SbGaSSe2 [R3m] was studied in rVV10, where its m_e* equals 0.26 m0.
B₂MgSSe₃ [#8] was studied in r²SCAN, where its m_e* equals 0.53 m0.